Calculated properties

compound  space group  system  method  remark  result
tetragonal RuNi2Pt2Pd  I4mm  -  PET-OMat-S (machine-learned potential)  -  polycrystalline shear wave velocity 2.459 km s⁻¹; Debye temperature derived from elastic moduli 342.8 K
rhombohedral BaCuGe2  R-3m  -  optB88-vdW  doubtful: it includes the strain energy of another functional's geometry  formation enthalpy -0.38 eV atom⁻¹
V7Mo2  C2/m  at 6 GPa  DFT (r2SCAN)  -  unit-cell parameter a 9.427 angstrom; b lattice parameter 3.001 angstrom; c 8.991 angstrom; density 7.534 g/cm^3; mean nearest-neighbour (NN) spacing 2.568 angstrom; smallest first-neighbour distance of vanadium 2.558 angstrom
IrRhPt4Al8  P2/m  -  optPBE-vdW  -  formation enthalpy -1.01 eV atom⁻¹
ZnBe2S3  Cc  -  hybrid DFT (HSE06)  -  calculated smallest direct gap 4.364 eV; optical transition energy (median) 8.311 eV
rhombohedral Sc2S2Se  R-3m  -  r²SCAN+D3(BJ)  -  hole effective mass (harmonic mean over directions) 0.941 m₀; VRH shear modulus G 21.86 GPa; isotropic Young's modulus in the Voigt–Reuss–Hill (VRH) scheme 55.62 GPa; elastic tensor component C11 120.4 GPa; elastic tensor component C12 32.09 GPa
tetragonal Ca5Au4Tl  P4/mmm  -  DFT (r2SCAN)  -  near-Fermi-level density of states (DOS, window half-width ≈ 0.2 eV) 0.597 states/eV per atom
hexagonal LaYNi4Ga2  P-6m2  +3.6% (0001) biaxial strain, out-of-plane dimension fixed  DFT (r2SCAN)  -  near-Fermi-level density of states (DOS, window half-width ≈ 0.2 eV) 0.634 states/eV per atom; E(ε) − E(0) 34.47 meV per atom; mean biaxial stress (tension positive) 8.186 GPa
orthorhombic BaSrAu3Pb4As  Pmm2  constrained to the BaSrAu3Al4As lattice  hybrid DFT (HSE06)  doubtful  near-Fermi-level density of states (DOS, window half-width ≈ 0.2 eV) 0.275 states/eV per atom
Nb5WC3N3  P3m1  -2.25% biaxial strain in the (10-10) plane, other dimensions held  DFT (r2SCAN)  -  mean nearest-neighbour (NN) spacing 2.175 angstrom; smallest first-neighbour distance of tungsten 2.143 angstrom; maximum first-shell bond length around tungsten 2.195 angstrom
orthorhombic Ni3Cu  Pmm2  -  hybrid DFT (HSE06)  doubtful: it includes the strain energy of another functional's geometry  formation enthalpy 0.02 eV atom⁻¹
trigonal Ni5Cu7  P3m1  -  DFT (PBEsol)  -  unit-cell parameter a 2.483 angstrom; c 24.51 angstrom; density 9.368 g/cm^3; mean nearest-neighbour (NN) spacing 2.468 angstrom; smallest first-neighbour distance of nickel 2.437 angstrom; maximum first-shell bond length around nickel 2.497 angstrom
trigonal RbPdAu3C6N6  P312  -  vdW-DF2  doubtful: the average over energy may be far from the value at the Fermi level itself, and can even change the other way  near-Fermi-level density of states (DOS, window half-width ≈ 0.4 eV) 0.330 states/eV per atom
orthorhombic VPSiO  Pmc2_1  -  DFT (PBEsol)  not the ground state  near-Fermi-level density of states (DOS, window half-width ≈ 0.2 eV) 0.693 states/eV per atom; DOS spin polarization near EF 27.03 %; maximum local spin moment 0.475 μ_B
cubic Mo4CoRh  F-43m  constrained to the Cr4CoRh lattice  DFT (PBEsol)  -  calculated energy band gap 0.00 eV
monoclinic Zr2Ti2MoC4  Cm  (001) plane strained biaxially by -4.5%  MS-PBEl  -  near-Fermi-level density of states (DOS, window half-width ≈ 0.2 eV) 0.438 states/eV per atom